Tricarbonyl(trimethylenemethane)ruthenium adsorbed on a full inhibitor layer of 1,2,4-triazole (bound by triazole + OH* → C2H2N3* + H2O; 3.4 per nm²) on amorphous SiO2 with 4.1 OH per nm² (1.45 nm² cell) was studied in r²SCAN+rVV10 (remark: not checked against measurements; one patch of a glass that a learned potential made; the slab has a lower form), where its adsorption energy for molecular (undissociated) adsorption, negative if favourable equals -0.60 eV.
HfCl4 adsorbed on a full inhibitor layer of iodoethane (bound by EtI → C2H4* + I* + ½ H2; 2.7 per nm²), less one molecule per cell, on bare (110) face of tungsten (supercell area of 1.48 nm²) was studied in optB88-vdW//r²SCAN+rVV10 (remark: not checked against measurements; the inhibitors move aside, over an unknown barrier; the reference layer relaxed to a lower form), where its adsorption energy for molecular (undissociated) adsorption, negative if favourable equals -1.61 eV.